DFT results

| compound | space group | case | method | remark | result | measured |
|---|---|---|---|---|---|---|
| stannite-type ZnAg2GeS4 | - | - | r2SCAN50 | - | theoretical lowest direct band-gap energy E_dir 4.533 eV | band gap = 2.5 eV (tetragonal) |
| tetragonal cupric oxide | P42/mmc | -2.4% uniaxial strain along [001] | HSE06 | - | DOS within ~0.2 eV of E_F 0.367 states/eV per atom; avg. Fermi velocity v_F 4.114 10⁵ m/s | - |
| cubic copper(I) tetracyanoborate | P-43m | -4.5% uniaxial strain along [001], other dimensions held | HSE06 | - | theoretical lowest direct band-gap energy E_dir 4.987 eV; strain energy 6.724 meV/atom; uniaxial stress (+ tensile, − compressive) -3.050 GPa | - |
| tetragonal Nb-Ru-Cu compound Nb3Ru4Cu | I4/mmm | -3.6% biaxial strain in the (001) plane, other dimensions held | PBEsol | without LO-TO splitting | highest Γ-point phonon frequency 296 cm-1 | - |
| 1T-hafnium diselenide | - | +3% shear strain between [1-100] and [0001] | LDA | without LO-TO splitting | highest Γ-point phonon frequency 221 cm-1 | - |
| monoclinic sodium thallium indium oxide Na3Tl2InO6 | C2/m | - | r²SCAN | - | volume 13 A^3/atom | - |
| cubic CrBa2TeO6 | Fm-3m | - | PBEsol+SOC | - | DOS within ~0.2 eV of E_F 0.191 states/eV per atom; maximum spin magnetic moment on a single atom 3.003 μB; maximum on-site orbital magnetic moment (absolute value) 0.044 μB | - |
| trigonal hafnium titanium vanadium nitride HfTiVN3 | P3m1 | +1.6% biaxial strain in the (0001) plane | PET-OMat-S (machine-learned potential) | without LO-TO splitting | highest Γ-point phonon frequency 554 cm-1 | - |
| orthorhombic yttrium scandium nitride YScN2 | Pmmn | +1.5% biaxial strain in the (001) plane | r²SCAN | - | volume 13 A^3/atom | - |
| monoclinic scandium indium zirconium nitride ScInZr4N6 | C2/m | - | r2SCAN+SOC | doubtful: it includes the strain energy of another functional's geometry | energy relative to the composition-weighted average of ScZr2N3 and InZr2N3 in their P-3m1 forms 20.69 meV/atom | - |
| orthorhombic germanium disulfide | Pna21 | on the lattice of SiS2 | MGGAC | - | theoretical bandgap energy 3.2 eV | unstrained GeS2 (amorphous): optical gap = 3.07 eV (298 K, Tauc gap) |
| hexagonal calcium gallium silicide CaGa2Si2 | P63/mmc | on the lattice of CaAl2Si2 | HSE06 | - | theoretical bandgap energy 0.0 eV | - |
| Zr3S3Se2Te | R3 | - | rVV10 | - | m_e* 0.63 m₀ | - |
| rhombohedral CdCaAsCl | R-3m | - | r2SCAN+D3(BJ) | - | m_e* 0.19 m₀ | - |
| CaLaYZn | I4/mmm | - | r²SCAN | without LO-TO splitting | highest Γ-point phonon frequency 173 cm-1 | - |
| Co2AlSi2 | P-3m1 | - | PET-OMAD-S (machine-learned potential) | without LO-TO splitting | highest Γ-point phonon frequency 433 cm-1 | - |
| MgZr3Pt2CuAl2 | Amm2 | - | TM | doubtful: it includes the strain energy of another functional's geometry | formation energy from the elements -0.7 eV per atom | - |
| triclinic Ag4C2S5O | P1 | - | r2SCAN+D4 | - | m_e* 0.63 m₀ | - |
| orthorhombic Mg-Ru-Al compound MgRuAl | Pmmm | - | r²SCAN | - | volume 18 A^3/atom | - |
| monoclinic Zn2MgC3N6 | C2/m | - | HSE06 | doubtful: it includes the strain energy of another functional's geometry | energy relative to the composition-weighted average of MgCN2 and ZnCN2 in their R-3m forms 0.188 meV/atom | - |
| orthorhombic AgPS3 | Immm | - | HSE06 | - | theoretical bandgap energy 2.0 eV | - |
| orthorhombic magnesium cadmium mercury telluride MgCd2Hg2Te5 | Imm2 | - | PET-OMAD-S (machine-learned potential) | - | κ_l,avg (300 K) 0.851 W m⁻¹ K⁻¹; mean phonon thermal conductivity κ_ph at room temperature, excluding phonon-isotope scattering 0.855 W m⁻¹ K⁻¹ | - |
| rhombohedral lithium magnesium zinc hydride Li2MgZnH6 | R3 | at 3 GPa | evGW0@r2SCAN | - | theoretical lowest direct band-gap energy E_dir 5.174 eV | - |
| tetragonal copper zinc lead sulfide Cu2ZnPbS4 | I-4 | - | r²SCAN | metallic, and in good metals electrons carry most of the heat; the lattice part leaves out scattering by electrons, so may be too high | lowest optical phonon frequency at Γ (imaginary shown as negative) 72.75 cm-1; κ_l,avg (300 K) 6.263 W m⁻¹ K⁻¹; lattice thermal conductivity κ_⊥ (normal to c) at room temperature 6.521 W m⁻¹ K⁻¹; phonon thermal conductivity along the c-axis at room temperature 5.745 W m⁻¹ K⁻¹; mean phonon thermal conductivity κ_ph at room temperature, excluding phonon-isotope scattering 6.307 W m⁻¹ K⁻¹ | - |
| trigonal Ga2AsSb | P3m1 | at 6 GPa | PBEsol | - | lowest optical phonon frequency at Γ (imaginary shown as negative) 27.00 cm-1 | - |
| trigonal lanthanum titanium nickel germanide LaTiNi2Ge2 | P-3m1 | - | HSEsol+SOC | - | theoretical bandgap energy 0.0 eV | - |
| TiAuB | Cmcm | - | PET-OMAD-S (machine-learned potential) | - | bulk elastic modulus 190 GPa | - |
| tetragonal copper cadmium titanium sulfide Cu2CdTiS4 | I-42m | -1% uniaxial strain along [100] | r²SCAN | without LO-TO splitting | highest Γ-point phonon frequency 412 cm-1 | - |
| tetragonal Ni-Au-In compound NiAuIn4 | P4/mmm | - | HSE06 | - | bulk elastic modulus 81 GPa | - |
| MgZrSb | P4/nmm | - | PET-OMAD-S (machine-learned potential) | - | single-crystal elastic constant C44 28.41 GPa; Poisson's ratio (Voigt–Reuss–Hill average) 0.305; longitudinal wave speed c_L in a polycrystal 4.372 km/s; polycrystalline shear wave velocity 2.315 km/s; θ_D^el 272.0 K | - |
| rhombohedral Zn4MgSe2Te3 | R3m | - | TASK | - | direction-averaged hole mass m_h (harmonic mean) 0.352 m₀ | - |
| monoclinic Ag2Y2TeSe3 | Cm | - | PBEsol | - | formation energy from the elements -1.1 eV per atom | - |